Compound  Theory  Remark  Thermochemical threshold energy at 0 K [eV]
gas-phase dissociative electron attachment e⁻ + GaMe2(NH2) → GaMe2⁻ + NH2  B2GP-PLYP-D3(BJ)//ωB97X-D3(BJ)  not checked against measurements  3.05